First-principles data

compound & symmetry & case & functional & remark & result \\
\hline
tetragonal Ba₄Nb₃O₁₀ (barium niobium oxide) & #139 & - & DFT (r2SCAN) & - & shear modulus 74 GPa; Young's modulus 190 GPa \\
tetragonal HfCuGe₂ (hafnium copper germanide) & #129 & (112)-oriented surface & DFT (r2SCAN) & - & adsorption energy of whole H2O in r2SCAN -1.09 eV \\
triclinic In₂₄GaAl₇N₃₂ (indium gallium aluminum nitride) & #1 & - & r2SCANh & - & calculated band gap with spin-orbit coupling 1.34 eV; density 6.38 g/cm³; energy above competing phases 67 meV/atom \\
rhombohedral CdCN₂ & #166 & - & HSE06 with spin-orbit coupling where it matters, over all directions & - & mean electron mass 0.68 m_e \\
cubic Y₂ZnSe₄ (yttrium zinc selenide) & #227 & (111)-oriented surface & DFT (r2SCAN) & - & surface energy 0.61 J/m2 \\
cubic HfSe (hafnium selenide) & #225 & - & DFT (r2SCAN) & - & energy of formation -0.80 eV/atom \\
orthorhombic NaHf₄N₅ (sodium hafnium nitride) & #71 & (010)-oriented surface & DFT (r2SCAN) & - & work function 1.84 eV \\
tetragonal Li₈BaPd₄ intermetallic & #139 & (110)-oriented surface & DFT (r2SCAN) & - & adsorption energy of H by r2SCAN -0.58 eV \\
orthorhombic Sr₇HfN₆ (strontium hafnium nitride) & #60 & lanthanum-on-strontium substitution (La_Sr) & a hydrogen-like model (on r2SCAN's band mass) & a hydrogen-like estimate & defect's deepest level by HSE06, from the nearer band edge 0.02 eV; La's donor level below the conduction-band bottom, by HSE06 0.02 eV \\
triclinic Fe₃Al₂Si₃ (iron aluminum silicide) & #2 & - & DFT (PBEsol) & - & density 5.32 g/cm³; energy above competing phases -31 meV/atom \\
cubic Tm₄Ir₇Ge₆ (thulium iridium germanide) & #229 & - & DFT (r2SCAN) & - & density 14.33 g/cm³; energy above competing phases -124 meV/atom; states at Fermi level 0.29 per eV per atom \\
Fe2VAl & Fm-3m & - & the RPA on formation and cohesion (on r2SCAN's orbitals) & - & formation energy by the RPA -0.36 eV per atom \\